HSE06 hybrid DFT gives Cs4Sb2O5 (space group No. 8) a mean distance from Sb to its 3 nearest neighbours of 1.946 Å.